First-principles data

Task: estimate the r2SCAN meta-GGA result for a tin–vacancy defect pair (Sn_In–v_In) in bixbyite In2O3 (Ia-3, no. 206) (on the In site with 6 O neighbours at a mean 2.18 Å and the In site with 6 O neighbours at a mean 2.19 Å, net spin 1 μB at charge -1 and 0 μB at charge -2, in a metastable form at charge -2) (remark: one charge is never the lowest (negative U); the host also self-traps holes; from an extrapolated curve; such barriers missed their lab check, and real ones can be far lower).
Answer: classical barrier for hole capture at charge state -2 (configuration-coordinate diagram) 0.22 eV

Q: What does HSE06 hybrid DFT give for magnesium substituting for titanium (Mg_Ti) in anatase (TiO2) (net spin 2 μB at charge +2 and 1 μB at charge +1) (remark: the same atoms are lower as another defect; the carrier changes its orbital on the way; the host also self-traps holes; from an extrapolated curve; such barriers missed their lab check, and real ones can be far lower)?
A: The classical barrier for hole capture at charge state +1 (configuration-coordinate diagram) is 0.09 eV.